Relaxed structures from a DFT study of InAlP2 (P-4m2) with Ge on 6.25% of the Al sites (6.8×10²⁰ cm⁻³); ordered alloy, periodic array of neutral dopants, at the undoped r2SCAN lattice

They can include metastable forms, forms that only their symmetry keeps from distorting, and reference structures, such as a clean host or a free molecule. Many lattices were held, and may come from another functional.

A doped cell (15 Al, 1 Ge, 16 In and 32 P atoms, net moment 1 μB), relaxed in r2SCAN on the undoped crystal's lattice:
64
Lattice="0 0 -11.3876 8.0328 8.0328 5.6938 8.0328 -8.0328 -5.6938" pbc="T T T"
P 7.974 -6.024 -15.564
Ge 10.039 -6.023 -14.226
P 6.026 -4.015 -12.936
P 10.04 -3.943 -12.897
In 4.017 -4.013 -11.386
In 8.02 -4.002 -11.37
In 12.06 -4.004 -11.371
P 4.073 2.008 -9.869
P 8.033 -6.019 -9.832
P 4.013 -2.004 -9.835
P 8.029 -1.994 -9.822
P 12.054 -1.995 -9.823
P 8.042 2.01 -9.834
P 12.04 2.011 -9.834
Al 6.022 -6.02 -8.541
Al 10.041 -6.02 -8.539
Al 6.018 -1.998 -8.538
Al 10.042 -2 -8.536
Al 14.064 -1.997 -8.537
Al 6.044 2.013 -8.537
Al 10.041 2.013 -8.538
Al 14.037 2.012 -8.537
P 6.017 -4.008 -7.252
P 10.041 -4.012 -7.246
P 2.007 -0.065 -7.204
P 6.022 0.007 -7.242
P 10.041 0.007 -7.241
P 14.06 0.008 -7.241
P 6.021 4.02 -7.243
P 10.041 4.02 -7.242
In 4.016 -4.015 -5.691
In 8.027 -4.003 -5.703
In 12.055 -4.005 -5.704
In 4.028 -0.004 -5.678
In 8.032 0.004 -5.691
In 12.05 0.004 -5.691
In 16.055 -0.003 -5.677
In 8.031 4.02 -5.693
P 4.021 -2.013 -4.131
P 8.037 -2.006 -4.142
P 12.046 -2.007 -4.143
P 4.016 2.013 -4.139
P 8.033 2.013 -4.143
P 12.048 2.013 -4.143
P 8.035 6.029 -4.142
Al 2.008 -2.007 -2.844
Al 6.031 -2.011 -2.846
Al 10.041 -1.98 -2.843
Al 14.05 -2.009 -2.845
Al 6.027 2.012 -2.846
Al 10.04 2.013 -2.846
Al 10.04 6.002 -2.845
P 2.008 0.004 -1.553
P 6.033 -0.001 -1.559
P 14.049 0.001 -1.559
P 6.032 4.025 -1.559
P 10.041 0.017 -1.549
P 10.041 4.007 -1.547
In 4.023 -0.011 -0.011
In 8.034 0.004 0.002
In 12.049 0.004 0.002
In 8.033 4.017 0.003
P 8.028 6.02 1.563
In 8.027 8.022 5.682
